{"compound": "SrCaHf2O6", "space_group": "Pmc21", "method": "DFT-PBEsol", "V/N [Å³/atom]": 13.0}
{"compound": "ordered Sn0.75Si0.25O2", "space_group": "P-4m2", "system": "pressurized to 2.5 GPa", "method": "PET-MAD-S 1.6+D3(BJ) (machine-learned potential)", "lowest zone-center optical phonon frequency (negative if imaginary) [1/cm]": -252.5}
{"compound": "La2Ni2GaAs", "space_group": "P-6m2", "method": "DFT-PBEsol", "incompressibility [GPa]": 93}
{"compound": "Mg2NbPd3", "space_group": "P4/mmm", "system": "+1% biaxial strain in the (100) plane", "method": "DFT-HSE06", "calculated band-gap energy [eV]": 0.00}
{"compound": "BeOsPb", "space_group": "I4mm", "method": "MACE-MPA-0 (machine-learned potential)", "incompressibility [GPa]": 108}
{"compound": "CsSbSTe", "space_group": "R3m", "method": "r²SCAN+SOC", "average electron effective mass [m_e]": 0.19}
{"compound": "Sn2Sb2Te3Se2", "space_group": "Cm", "method": "DFT-HSE06", "remark": "doubtful: the cell and its end members may not have kept one structure", "mixing enthalpy with respect to Cm Sn2Sb2Se5 and Cm Sn2Sb2Te5 [meV/atom]": 23.86}
{"compound": "AuAl", "space_group": "P63/mmc", "system": "at the lattice parameters of AuSn", "method": "DFT-HSE06", "density of states within about 0.2 eV of the Fermi energy [states/eV per atom]": 0.461, "average electron speed at the Fermi level [10⁵ m/s]": 9.087}
{"compound": "RbNaMg2Sb2", "space_group": "P4mm", "method": "DFT-r2SCAN", "remark": "doubtful", "hole conductivity effective mass (directional harmonic mean) [m_e]": 0.533}
{"compound": "Na3As-type Na3Sb", "system": "pressurized to 8 GPa", "method": "DFT-HSE06", "change in cell volume [%]": -20.52}
{"compound": "NbAl", "space_group": "Fd-3m", "method": "AM05", "remark": "doubtful", "average electron speed at the Fermi level [10⁵ m/s]": 3.939}
{"compound": "SnNb2O6", "space_group": "C2/c", "method": "r²SCAN+D3(BJ)", "lowest zone-center optical phonon frequency (negative if imaginary) [1/cm]": 56.17, "relative permittivity ε_r (electronic contribution, averaged over directions)": 6.286, "polarization-averaged long-wavelength refractive index": 2.507}
{"compound": "Ti2CrMn2Fe", "space_group": "C2/m", "method": "r²SCAN+rVV10", "remark": "doubtful", "density of states within about 0.2 eV of the Fermi energy [states/eV per atom]": 0.670, "spin polarization ratio near the Fermi energy [%]": 10.26, "largest atomic spin magnetic moment [μ_B]": 2.519}
{"compound": "CsLi2BiBr6", "space_group": "R-3", "system": "(10-10) in-plane biaxial strain of +1%, no out-of-plane cell relaxation", "method": "HSE03", "calculated E_g^dir [eV]": 4.093}
{"compound": "MgRuIrSn", "space_group": "Imm2", "method": "rMS-RPBEl", "density of states within about 0.4 eV of the Fermi energy [states/eV per atom]": 0.445}
{"compound": "Ca8AgAu3", "space_group": "P422", "method": "DFT-PBEsol", "remark": "doubtful", "density of states within about 0.4 eV of the Fermi energy [states/eV per atom]": 0.745}
{"compound": "NbTaC2", "space_group": "R-3m", "method": "MACE-MPA-0 (machine-learned potential)", "V/N [Å³/atom]": 11.3}
{"compound": "Nb3TiCN3", "space_group": "P4mm", "method": "PET-OMAD-S (machine-learned potential)", "remark": "without LO-TO splitting", "highest optical phonon frequency at Γ [1/cm]": 630}
{"compound": "Sc2Ni2Si", "space_group": "Immm", "system": "-2.25% biaxial strain in the (001) plane", "method": "DFT-HSE06", "remark": "without LO-TO splitting", "highest optical phonon frequency at Γ [1/cm]": 411}
{"compound": "AgInGa4S4Se4", "space_group": "P-42m", "system": "+0.75% shear deformation between [110] and [001]", "method": "DFT-HSE06", "remark": "without LO-TO splitting", "highest optical phonon frequency at Γ [1/cm]": 356}
{"compound": "NiCN2", "space_group": "P-6m2", "method": "DFT-r2SCAN", "magnetization M [μB/atom]": 0.00}
{"compound": "LiTlS", "space_group": "P3m1", "system": "+2.25% shear deformation between [0001] and [1-100]", "method": "DFT-HSE06", "calculated band-gap energy [eV]": 1.90}
{"compound": "AgPd", "space_group": "I41/amd", "method": "WC", "density of states within about 0.2 eV of the Fermi energy [states/eV per atom]": 0.345}
{"compound": "InS", "space_group": "Pnnm", "system": "+0.5% (001) biaxial strain", "method": "DFT-r2SCAN", "static relative permittivity": 13.6}